First-principles data

CuAlCr4S8 (space group No. 216), external pressure of 6 GPa
functional: TASK
net magnetic moment μ: 0.86 μB per atom